Calculated properties

Formula	Symmetry	Case	Method	Formation enthalpy [eV]
KNOF₂	#62	neutral O vacancy, at the O-rich extreme	r2SCAN	4.07